First-principles data

With HSE06 hybrid DFT, we obtain for the (110) surface of Ti₅In₄ [I4/mmm] (21.4 Å thick) (remark: doubtful: it includes the strain energy of another functional's geometry) a γ_surf of 1.74 J m⁻².
Calculations on the (010) surface of Ti2Al [Pnma] (9.0 Å film) with DFT (PBEsol) yield a γ_surf of 2.09 J m⁻².
Calculations on the (100) surface of HfPt₇ [I4/mmm] (3.9 Å thick) with r2SCAN meta-GGA yield a γ_surf of 2.21 J m⁻².
With MACE-MPA-0 (machine-learned potential), we obtain for the (100) surface of RuIr₂Co [I4/mmm] (3.7 Å thick) a γ_surf of 2.58 J m⁻².
Calculations on the (110) surface of LiBi3O4At2 [Amm2] (5.9 Å film) with PET-MAD-S 1.6+D3(BJ) (machine-learned potential) yield a γ_surf of 0.64 J m⁻².
Calculations on the (010) surface of ScZr₂Au₆ [C2/m] (7.7 Å thick) with PET-MAD-S 1.6 (machine-learned potential) yield a γ_surf of 1.16 J m⁻².
Calculations on the (110) surface of Sr₄CaZn [P4/mmm] (11.1 Å thick) with PET-MAD-S 1.6 (machine-learned potential) yield a γ_surf of 0.44 J m⁻².
With PET-OMat-S (machine-learned potential), we obtain for the (110) surface of Ta₈Ni [I4/mmm] (6.7 Å thick) a γ_surf of 2.53 J m⁻².
Calculations on the (110) surface of Bi₃Sb₂Te₂ [C2/m] (8.5 Å thick) with BEEF-vdW (remark: doubtful: it includes the strain energy of another functional's geometry) yield a γ_surf of 0.30 J m⁻².
With r²SCAN+rVV10, we obtain for the (100) surface of Cu₂AlBS₄ [I-4] (5.1 Å thick) (remark: doubtful: the cells may differ in a second way, such as a distortion that only some of them made, so their differences needn't come from the stated change) a γ_surf of 1.07 J m⁻².
Calculations on the (010) surface of V₃Mo₃Al [P-1] (11.3 Å thick) with r2SCAN meta-GGA yield a γ_surf of 2.72 J m⁻².
With r2SCAN meta-GGA, we obtain for the (100) surface of ordered Ga₀.₆Al₀.₄As [I-4m2] (4.0 Å thick) a γ_surf of 0.62 J m⁻².